Simulation summary

Q: What does PW6B95-D3(BJ)//ωB97X-D3(BJ) give for the gas-phase reaction Pt(CH3)2(cod) + PH3 → PtH(CH3)2(PH2)(cod) (cod: 1,5-cyclooctadiene) (remark: the same calculation in ωB97M-V missed its lab check on activation energies)?
A: The H(TS) − H(separated reactants) at 298 K on the singlet (S = 0) surface is 90.8 kJ mol⁻¹.

Q: What does rev-vdW-DF2 give for bilayer MoSSe along the AbA BcB → AbA CaC sliding path (bottom layer S-Mo-Se, top layer Se-Mo-S, read upward) (-4% in-plane biaxial strain, sites labeled bottom to top, uppercase for anions and lowercase for cations) (remark: not checked against measurements; sensitive to the choice of valence shells)?
A: The interlayer cohesive energy is 23.05 meV Å⁻², the barrier to relative in-plane translation of the layers is 12.30 meV per unit cell, the E_barrier/A for interlayer sliding is 1.479 meV Å⁻² and the τ_max for interlayer sliding is 417 MPa.

Q: What does r2SCAN+rVV10 give for an unsupported (110) nanosheet of 10 cation layers taken from cubic rock-salt GaN (Fm-3m) (2×2 slab, coverage of 5 H2O per 50 Å² on each face) (remark: not checked against measurements)?
A: The energy with respect to bulk wurtzite (P63mc) and gas-phase H2O at 0 K is 497.5 meV per cation and the polymorph energy of the parent crystal versus bulk wurtzite (P63mc) is 867.8 meV per cation.

Q: What does r2SCAN give for an O atom (bonded to 1 In, 1 Ga and 1 Zn; 3.77 Å from the defect) at an O vacancy holding two H (charge 0; as two H on metals; the missing O was bonded to 1 In and 3 Zn; nearest metals Zn at 1.8 Å, In at 1.9 Å, Zn at 2.0 Å, Zn at 3.2 Å and Zn at 3.2 Å) in low-density amorphous structure of InGaZnO4 at 4.75 grams per cubic centimetre (remark: such values missed their lab check; a learned potential made the glass; includes a lasting rearrangement of the glass)?
A: The ¹⁷O quadrupolar coupling constant C_Q is 3.80 MHz and the quadrupole asymmetry parameter η is 0.37.

Task: estimate the HSE06 result for an O vacancy near the interface of HfSiO4 on Si(001) (7.1 Å into the amorphous HfSiO4 from interface 1, the upper (001) face of Si against HfSiO4, at a site bonded to 2 Hf + 1 Si) (remark: one site in one model; one charge is only metastable; a nearby site is lower; a lower state of another sort isn't counted; not converged with the cell's size; a lower structure may be missing; this method missed its lab check; includes rebonding).
Answer: configuration-coordinate difference ΔQ between the +2 and +1 charge states 12.7 amu^½ Å

Task: estimate the r2SCAN on HSE06 geometries result for Si incorporated on the Hf sublattice complexed with La incorporated on the Hf sublattice in m-hafnium oxide (charge 0, spin 1/2, about C1 symmetry, nucleus: O with 1 Si at 1.74 Å, 1 Hf at 2.26 Å and 1 La at 2.60 Å, 2.1 Å from the atom with the most spin) (remark: a lower, rearranged state exists).
Answer: nuclear quadrupole coupling constant of ¹⁷O 6.90 MHz and spin density integrated over the atom's Voronoi cell 0.410 electrons

Q: What does r2SCAN+rVV10//rev-vdW-DF2 give for CH3OH on Ir(111) in the presence of preadsorbed acac (3.1 ligands/nm²) (1.61 nm² cell, acac: acetylacetonate) (remark: the same calculation in rev-vdW-DF2 missed its lab check on clean surfaces; the layer has a lower arrangement that the search missed; the search may have missed a lower arrangement of the layer)?
A: The energy of adsorption (negative = exothermic) is -0.52 eV.

Task: estimate the CCSD(T)//ωB97X-D3(BJ) result for the gas-phase ion-pair formation e⁻ + PMe2(NHtBu) → PMe(NHtBu)⁺ + CH3⁻ + e⁻ (remark: not checked against measurements).
Answer: minimum energy thermochemically required for the reaction at 0 K 9.03 eV

Task: estimate the r2SCAN result for an extra Rh atom in amorphous SiO2 of low density (charge +2, mean over cells' lowest sites) (remark: the glass is a bond-switching model).
Answer: Bader effective charge of Rh, positive for electron loss 1.14 e and spin moment of the whole cell (N↑ − N↓) 1 μB

Task: estimate the transition-state theory on HSE06-D3(BJ)//r2SCAN+rVV10 result for the reaction NH2* + H2O2 → OOH* + NH3 (surface group's replacement) on (NH2 + H)/AlN(10-10) at a coverage of one NH2 on each surface Al and one H on each surface N (calculated in a cell of 0.93 square nanometers) (remark: not checked against measurements; other bonds change too).
Answer: log10 surface reaction rate constant (s⁻¹, from the adsorbed state, 300 °C) 4.3 and log10 surface reaction rate constant (s⁻¹, from the adsorbed state, 400 °C) 5.4

Q: What does RPBE//r2SCAN+rVV10 give for the reaction Hf* + 4 F* + SiI4(g) → Hf vacancy + HfF3I(g) + SiFI3(g) at a top Hf atom (originally bonded to 6 F) on amorphous HfOF2 (1.39 nm² cell) (remark: r2SCAN+rVV10 missed its lab check on which materials etch; one site of one small amorphous model)?
A: The overall reaction energy per atom removed is 0.63 eV.

Task: estimate the ωB97M-V/C-PCM//B3LYP-D4 result for aq. Br2 oxidation of Al(OH)2(H2O)-NH2 (Al-N bond, AlN cluster model) (microsolvated by 3 additional H2O, c(etchant) = 1 mol/L, oxidation in multiple steps) (remark: this method missed its lab check; the metal has fewer neighbors than in many solids, so may react far more easily than its film; the metal may hold too few waters; ωB97M-V's barriers on metals are below measured ones).
Answer: Δ‡G at 25 °C (greatest increase from the reactants or any preceding local minimum) 91.3 kJ mol⁻¹ and log10 of the reaction rate per bond in 1/s from the Eyring equation at 25 °C with 1 M etchant -3.2

Q: What does r2SCAN on r2SCAN+rVV10 geometries give for a C atom (in a molecule with no bond to the surface; bonded to 3 H and C) of intact adsorbed EtCOOH on hydroxylated α-Al2O3(0001), with 15.3 bridging OH per nm² (coverage 0.73 per nm²)?
A: The ground-state Bader charge of C is 0.01 e, the Bader atomic charge q(C) in the core-hole final state, hole charge counted is -1.11 e and the number of electrons gained by the adsorbate on core-hole formation from Bader analysis, which overestimates the charge transfer is 0.05.

Q: What does HSE06 give for Au on Si's site next to In on Si's site in diamond cubic Si in Fd-3m (charge -1, spin 1/2, about Cs symmetry, nucleus: Si with 3 Si at 2.32 to 2.35 Å and 1 Au at 2.35 Å, 4.13 Å from the atom with the most spin) (remark: rough, as it's sensitive to the k-mesh; the isotropic part lacks core polarization)?
A: The ²⁹Si principal hyperfine coupling constant (smallest in magnitude) is 23.6 MHz, the ²⁹Si principal hyperfine coupling constant (intermediate in magnitude) is 24.3 MHz and the largest-magnitude principal value of the ²⁹Si hyperfine tensor is 27.4 MHz.

Task: estimate the DD-r2SCAN result for Ge incorporated on the Zn sublattice in zinc telluride (ZnTe) (N↑ − N↓ equivalent to 1 μB at q = +1 and 0 μB at q = 0) (remark: such values missed their lab check).
Answer: vertical PL energy, conduction band electron captured by the defect at q = +1 1.29 eV, vertical photoionization energy for electron emission from charge state 0 1.81 eV, vertical photoluminescence energy for hole capture at charge 0 0.69 eV and vertical photoionisation energy for hole release from charge state +1 1.20 eV

Q: What does ωB97X-D3(BJ) give for the GeH3Cl + AlH3 → GeH4 + AlH2Cl TS (ligand exchange, gas phase) (S = 0 pathway)?
A: The magnitude of the imaginary vibrational frequency is 287 1/cm, the Ge–Al bond length (additional bond between the reactants) is 3.03 Å, the Mayer bond order for the additional inter-reactant Ge-Al bond is 0.18 and the net Hirshfeld charge on the first reactant moiety is 0.10 e.